the aqueous equilibrium [BiF3(H2O)2] + F⁻ ⇌ [BiF4(H2O)]⁻ + H2O / r2SCAN-D4/SMD//B3LYP-D4 with no outer waters (remark: the same calculation in ωB97M-V/SMD missed its lab check; the method's mean absolute error on like measurements is 8.8 log units) / log₁₀ K_bind (25 °C) 13.3
reaction [Cu(H2O)4]⁺ + C3H3N2⁻ ⇌ [Cu(C3H4N2)(OH)] + 3 H2O in aqueous solution, ligand, in any protonation state: imidazole / DLPNO-CCSD(T)/CBS//B3LYP-D4 plus ωB97M-V/SMD solvation with no outer waters (remark: the same calculation in ωB97M-V/SMD missed its lab check; the method's mean absolute error on like measurements is 9.5 log units) / log₁₀ K_bind (25 °C) 23.1
formation of [BiCl5(H2O)]²⁻ from [BiCl4(H2O)2]⁻ and Cl⁻ with loss of H2O in aqueous solution / ωB97M-V/C-PCM//B3LYP-D4 with no outer waters (remark: the same calculation in ωB97M-V/SMD missed its lab check) / log₁₀ K_bind (25 °C) 4.1
Ni(NO3)(H2O)5+ + NO3- = Ni(NO3)2(H2O)4 + H2O (aqueous), ligand, in any protonation state: nitrate / r2SCAN-D4/SMD//B3LYP-D4 with no outer waters (remark: the same calculation in ωB97M-V/SMD missed its lab check; the method's mean absolute error on like measurements is 8.8 log units) / log₁₀ K_bind (25 °C) 0.9
reaction [Fe(H2O)6]³⁺ + NH3 ⇌ [Fe(NH3)(H2O)5]³⁺ + H2O in aqueous solution / PBE0-D3(BJ)/SMD//B3LYP-D4 with no outer waters (remark: the same calculation in ωB97M-V/SMD missed its lab check; the method's mean absolute error on like measurements is 8.8 log units) / log₁₀ K_bind (25 °C) 8.0
complexation equilibrium [Zn(H2O)6]²⁺ + S2O3²⁻ ⇌ [Zn(S2O3)(H2O)5] + H2O in water, ligand, in any protonation state: thiosulfate / ωB97M-V/SMD//B3LYP-D4 with 12 explicit outer waters plus a DLPNO-CCSD(T) correction found without them (remark: the same calculation in ωB97M-V/SMD missed its lab check; the method's mean absolute error on like measurements is 2.3 log units) / log₁₀ K_bind (25 °C) 4.2
complex formation in aqueous solution according to [Cu(H2O)4]⁺ + NH3 ⇄ [Cu(NH3)(H2O)2]⁺ + 2 H2O / LC-ωPBE-D3(BJ)/SMD//B3LYP-D4 with no outer waters (remark: the same calculation in ωB97M-V/SMD missed its lab check; the method's mean absolute error on like measurements is 8.8 log units) / log₁₀ K_bind (25 °C) 10.6
reaction [Sc(H2O)7]³⁺ + SO4²⁻ ⇌ [Sc(SO4)(H2O)5]⁺ + 2 H2O in aqueous solution, ligand, in any protonation state: sulfate / ωB97M-V/SMD//B3LYP-D4 with 12 explicit outer waters (remark: this method missed its lab check; the method's mean absolute error on like measurements is 1.8 log units) / log₁₀ K_bind (25 °C) 6.6 / standard Gibbs free energy of reaction at 25 °C -37.6 kJ/mol
the aqueous equilibrium [Ru(H2O)6]²⁺ + C5H7O2⁻ ⇌ [Ru(C5H7O2)(H2O)4]⁺ + 2 H2O, ligand, in any protonation state: acetylacetonate / PBE0-D3(BJ)/SMD//B3LYP-D4 with 12 explicit outer waters (remark: the same calculation in ωB97M-V/SMD missed its lab check; the method's mean absolute error on like measurements is 2.2 log units; a structure keeps a stray imaginary mode) / log₁₀ K_bind (25 °C) 15.8
binding of the NCS⁻ anion to [Cu(H2O)6]²⁺ yielding [Cu(NCS)(H2O)5]⁺ + H2O in water, ligand, in any protonation state: thiocyanate / ωB97M-V/SMD//B3LYP-D4 with no outer waters (remark: this method missed its lab check; the method's mean absolute error on like measurements is 8.1 log units) / log₁₀ K_bind (25 °C) 7.8 / standard Gibbs free energy of reaction at 25 °C -44.5 kJ/mol
aqueous equilibrium [Al(C2O4)2(H2O)2]⁻ + C2O4²⁻ ⇌ [Al(C2O4)3]³⁻ + 2 H2O, ligand, in any protonation state: oxalate / LC-ωPBE-D3(BJ)/SMD//B3LYP-D4 with no outer waters (remark: the same calculation in ωB97M-V/SMD missed its lab check; the method's mean absolute error on like measurements is 8.8 log units) / log₁₀ K_bind (25 °C) 15.7
the aqueous equilibrium [Zn(NH3)4]²⁺ + NH3 ⇌ [Zn(NH3)5]²⁺ / ωB97M-V/C-PCM//B3LYP-D4 with no outer waters (remark: the same calculation in ωB97M-V/SMD missed its lab check) / log₁₀ K_bind (25 °C) -0.5
formation of the neutral aqueous complex [CoCl2(H2O)4] from [CoCl(H2O)5]⁺ and Cl⁻ with release of H2O / ωB97M-V/SMD//B3LYP-D4 with no outer waters (remark: this method missed its lab check; the method's mean absolute error on like measurements is 8.1 log units) / log₁₀ K_bind (25 °C) 6.4 / standard Gibbs free energy of reaction at 25 °C -36.6 kJ/mol
displacement of 3 H2O from [Cd(H2O)7]²⁺(aq) by C2O4²⁻(aq) to form [Cd(C2O4)(H2O)4](aq), ligand, in any protonation state: oxalate / r2SCAN-D4/SMD//B3LYP-D4 with 12 explicit outer waters (remark: the same calculation in ωB97M-V/SMD missed its lab check; the method's mean absolute error on like measurements is 1.9 log units) / log₁₀ K_bind (25 °C) 6.3
complexation equilibrium [Cd(H2O)7]²⁺ + C6H4N3⁻ ⇌ [Cd(C6H4N3)(H2O)5]⁺ + 2 H2O in water, ligand, in any protonation state: benzotriazole / PBE0-D3(BJ)/SMD//B3LYP-D4 with no outer waters (remark: the same calculation in ωB97M-V/SMD missed its lab check; the method's mean absolute error on like measurements is 8.8 log units) / log₁₀ K_bind (25 °C) 10.0
Ni(CH2N5)(H2O)5+ + CH2N5- = Ni(CH2N5)2(H2O)4 + H2O (aqueous), ligand, in any protonation state: 5-aminotetrazolate / r2SCAN-D4/SMD//B3LYP-D4 with no outer waters (remark: the same calculation in ωB97M-V/SMD missed its lab check; the method's mean absolute error on like measurements is 8.8 log units) / log₁₀ K_bind (25 °C) 7.2
the aqueous equilibrium [Y(H2O)8]³⁺ + NH3 ⇌ [Y(NH3)(H2O)7]³⁺ + H2O / ωB97M-V/C-PCM//B3LYP-D4 with no outer waters (remark: the same calculation in ωB97M-V/SMD missed its lab check) / log₁₀ K_bind (25 °C) 1.4
the aqueous equilibrium [Co(H2O)6]²⁺ + C2F3O2⁻ ⇌ [Co(C2F3O2)(H2O)5]⁺ + H2O, ligand, in any protonation state: trifluoroacetate / LC-ωPBE-D3(BJ)/SMD//B3LYP-D4 with no outer waters (remark: the same calculation in ωB97M-V/SMD missed its lab check; the method's mean absolute error on like measurements is 8.8 log units) / log₁₀ K_bind (25 °C) 2.3
reaction [Au(NH3)(H2O)3]³⁺ + NH3 ⇌ [Au(NH3)2(H2O)2]³⁺ + H2O in aqueous solution / LC-ωPBE-D3(BJ)/SMD//B3LYP-D4 with no outer waters (remark: the same calculation in ωB97M-V/SMD missed its lab check; the method's mean absolute error on like measurements is 8.8 log units) / log₁₀ K_bind (25 °C) 21.1
binding of C3H2O4²⁻ to [Cu(C3H2O4)(H2O)3] in water to give [Cu(C3H2O4)2(H2O)]²⁻ and 2 H2O, ligand, in any protonation state: malonate / ωB97M-V/SMD//B3LYP-D4 with 12 explicit outer waters (remark: this method missed its lab check; the method's mean absolute error on like measurements is 1.8 log units) / log₁₀ K_bind (25 °C) 0.8 / standard Gibbs free energy of reaction at 25 °C -4.7 kJ/mol
complexation equilibrium [Co(H2O)6]²⁺ + C3H6NO2⁻ ⇌ [Co(C3H6NO2)(H2O)4]⁺ + 2 H2O in water, ligand, in any protonation state: β-alaninate / PBE0-D3(BJ)/SMD//B3LYP-D4 with no outer waters (remark: the same calculation in ωB97M-V/SMD missed its lab check; the method's mean absolute error on like measurements is 8.8 log units) / log₁₀ K_bind (25 °C) 13.4
reaction [Sr(H2O)9]²⁺ + Cl⁻ ⇌ [SrCl(H2O)7]⁺ + 2 H2O in aqueous solution / ωB97M-V/SMD//B3LYP-D4 with no outer waters (remark: this method missed its lab check; the method's mean absolute error on like measurements is 8.1 log units) / log₁₀ K_bind (25 °C) 4.2 / standard Gibbs free energy of reaction at 25 °C -23.9 kJ/mol
reaction [In(H2O)6]³⁺ + NH2OH ⇌ [In(NH2OH)(H2O)5]³⁺ + H2O in aqueous solution, ligand, in any protonation state: hydroxylamine / LC-ωPBE-D3(BJ)/SMD//B3LYP-D4 with no outer waters (remark: the same calculation in ωB97M-V/SMD missed its lab check; the method's mean absolute error on like measurements is 8.8 log units) / log₁₀ K_bind (25 °C) 4.1
complexation equilibrium [Pt(H2O)4]²⁺ + C2H4NO2⁻ ⇌ [Pt(C2H4NO2)(H2O)2]⁺ + 2 H2O in water, ligand, in any protonation state: glycinate / PBE0-D3(BJ)/SMD//B3LYP-D4 with 12 explicit outer waters (remark: the same calculation in ωB97M-V/SMD missed its lab check; the method's mean absolute error on like measurements is 2.2 log units) / log₁₀ K_bind (25 °C) 17.8
the aqueous equilibrium [Zn(H2O)6]²⁺ + H2PO2⁻ ⇌ [Zn(H2PO2)(H2O)5]⁺ + H2O, ligand, in any protonation state: hypophosphite / ωB97M-V/C-PCM//B3LYP-D4 with no outer waters (remark: the same calculation in ωB97M-V/SMD missed its lab check) / log₁₀ K_bind (25 °C) 10.1
anation of aqueous [IrCl3(H2O)3] by Cl⁻ to give [IrCl4(H2O)2]⁻ and H2O / PBE0-D3(BJ)/SMD//B3LYP-D4 with no outer waters (remark: the same calculation in ωB97M-V/SMD missed its lab check; the method's mean absolute error on like measurements is 8.8 log units) / log₁₀ K_bind (25 °C) 8.8
anation of aqueous [VF5(H2O)] by F⁻ to give [VF6]⁻ and H2O / PBE0-D3(BJ)/SMD//B3LYP-D4 with no outer waters (remark: the same calculation in ωB97M-V/SMD missed its lab check; the method's mean absolute error on like measurements is 8.8 log units) / log₁₀ K_bind (25 °C) 24.2
reaction [Zn(H3SiO4)(H2O)5]⁺ + H3SiO4⁻ ⇌ [Zn(H3SiO4)2(H2O)3] + 2 H2O in aqueous solution, ligand, in any protonation state: silicate / PBE0-D3(BJ)/SMD//B3LYP-D4 with no outer waters (remark: the same calculation in ωB97M-V/SMD missed its lab check; the method's mean absolute error on like measurements is 8.8 log units) / log₁₀ K_bind (25 °C) 9.8
the aqueous equilibrium [PtCl(H2O)3]⁺ + Cl⁻ ⇌ [PtCl2(H2O)2] + H2O / ωB97M-V/SMD//B3LYP-D4 with no outer waters (remark: this method missed its lab check; the method's mean absolute error on like measurements is 8.1 log units) / log₁₀ K_bind (25 °C) 14.6 / standard Gibbs free energy of reaction at 25 °C -83.4 kJ/mol
anation of aqueous [YF3(H2O)4] by F⁻ to give [YF4(H2O)3]⁻ and H2O / LC-ωPBE-D3(BJ)/SMD//B3LYP-D4 with no outer waters (remark: the same calculation in ωB97M-V/SMD missed its lab check; the method's mean absolute error on like measurements is 8.8 log units) / log₁₀ K_bind (25 °C) 10.4
complexation equilibrium [Ba(H2O)9]²⁺ + C2H3O2⁻ ⇌ [Ba(C2H3O2)(H2O)7]⁺ + 2 H2O in water, ligand, in any protonation state: acetate / LC-ωPBE-D3(BJ)/SMD//B3LYP-D4 with no outer waters (remark: the same calculation in ωB97M-V/SMD missed its lab check; the method's mean absolute error on like measurements is 8.8 log units) / log₁₀ K_bind (25 °C) 3.4
reaction [Ga(H2O)6]³⁺ + C2H3N ⇌ [Ga(C2H3N)(H2O)5]³⁺ + H2O in aqueous solution, ligand, in any protonation state: acetonitrile / r2SCAN-D4/SMD//B3LYP-D4 with 12 explicit outer waters (remark: the same calculation in ωB97M-V/SMD missed its lab check; the method's mean absolute error on like measurements is 1.9 log units; a structure keeps a stray imaginary mode) / log₁₀ K_bind (25 °C) -1.5